- tetragonal CaScTaIr₂ (space group I4̄m2, no. 119): HISS volume 21 Å³ per atom